First-principles data

Yb (space group No. 225)
functional: MS2
a-axis length: 5.056 angstrom
expt.: a = 5.46 Å (fcc, 298 K)

Pb3(B3O7)(NO3) (space group No. 62)
functional: MS2
heat of formation: -1.59 eV per atom